orthorhombic perovskite lanthanum chromium oxide, temperature: 600 by Boltzmann equation in the hybrid HSE06 -> mean width of the phonons, as a share of their frequency, at 600 K by the Boltzmann equation in HSE06 4.08 %, share of the lattice thermal conductivity that is tunnelling between modes at 600 K by the Boltzmann equation in HSE06 16.90 %